Calculated properties

GGA-PBEsol gives Ca2FeCuO4 [Cmmm, No. 65] a D(E) averaged from about 0.2 eV below to about 0.2 eV above EF of 0.255 states/eV per atom, a spin polarisation near the Fermi level of -24.89 % and a max. atomic spin moment ms of 2.628 μ_B.
GGA-PBEsol gives In4GaAlP6 [Cm] a cell volume per atom of 23.6 A^3/atom.